Calculated properties

[DFT-PBE] orthorhombic HfWO4 in Cmmm: theoretical band gap = 0.00 eV
[DFT-PBE] tetragonal Sr2FePtO6 in P4/mmm: unit cell dimension a = 3.976 Å, c-axis length = 7.836 Å, D_calc = 7.000 g/cc, mean nearest-neighbour distance = 2.110 Å, mean interatomic distance between platinum and its 6 nearest neighbouring atoms = 1.998 Å